HSE06 on r²SCAN+rVV10 geometries run on ZB GaN containing 16.7% lanthanum (cation basis), stress-free, one quasi-random Ga40La8N48 cell (remark: not checked against measurements) finished: relative energy with respect to the wurtzite phase = 45.9 meV per formula unit